First-principles data

crystal, system, method, remark, "log10 of the backward rate constant in s⁻¹ (300 °C, per site at unit coverages)"
dissociation of adsorbed HCOOH into adsorbed HCO and OH on Ru(10-15) with 1.8 ethylcyclopentadienyl (EtCp) per nm² already adsorbed, cell cross-section 1.69 nm^2, harmonic transition-state theory on RPBE//rev-vdW-DF2, -, 2.0
reaction RhCp(CO)2* → RhCp(CO)* + CO* on Rh(100), -, harmonic transition-state theory on r2SCAN+rVV10//rev-vdW-DF2, "the same calculation in rev-vdW-DF2 missed its lab check on barriers; a ligand is bound by another atom than usual; an adsorbate's ring lies on the surface, and has nearly left its metal", 7.6
the reaction Mo(C6H6)(CO)3* → Mo(cyclo[CCHCHCHCHCH])(CO)3* + H* on Mo(110), -, harmonic transition-state theory on optB88-vdW//rev-vdW-DF2, "the same calculation in rev-vdW-DF2 missed its lab check on barriers; an adsorbate's ring lies on the surface, and has nearly left its metal; it probably has a faster way to split", 1.9